With DFT (PBEsol), we obtain for the (110) face of Tl₄InBr₅ (thallium indium bromide) in I4/m (14.6 Å thick film) a surface energy of 0.11 J/m2.